Computed values

Compound  System  Theory  Remark  Result
4H-silicon carbide  gallium–gallium complex (GaSi–GaSi), lowest-energy configuration for each charge state  DD-r2SCAN  not checked against measurements  minimum eigenvalue of the elastic dipole tensor P(q = -1), electron chemical potential at the VBM (positive for a defect that expands the host) 3.9 eV; intermediate principal double-force moment of the defect (elastic dipole, positive = expansive), charge -1, Fermi level at the top of the valence band 15.1 eV; highest principal component of the elastic dipole tensor, P_max (charge state -1, Fermi level at the valence band maximum, positive for expansion of the host) 19.0 eV
sapphire (alumina)  hydrogen–gallium complex (H_i–Ga_Al), lowest-energy configuration for each charge state  r2SCAN  not checked against measurements  minimum eigenvalue of the elastic dipole tensor P(q = +1), electron chemical potential at the VBM (positive for a defect that expands the host) 3.7 eV; intermediate principal double-force moment of the defect (elastic dipole, positive = expansive), charge +1, Fermi level at the top of the valence band 8.6 eV; highest principal component of the elastic dipole tensor, P_max (charge state +1, Fermi level at the valence band maximum, positive for expansion of the host) 15.8 eV